DFT results

the La-Li-Zn-Al compound LaLiZn2Al (space group Imm2) was studied in DFT-PBEsol, where its mean atomic volume equals 19.6 Å3/atom.